DFT results

crystal, symmetry, case, method, metastable trap level E_t − E_v (+4/+3) [eV], metastable trap depth E_c − E_t (+4/+3) [eV], metastable trap level E_t − E_v (+3/+2) [eV], metastable trap depth E_c − E_t (+3/+2) [eV], metastable trap level E_t − E_v (+2/+1) [eV], metastable trap depth E_c − E_t (+2/+1) [eV]
rhombohedral LaAlO3, R-3c, N on O's site next to Si on Al's site, HSE06 hybrid DFT, 1.46, 4.00, 1.17, 4.29, 1.16, 4.30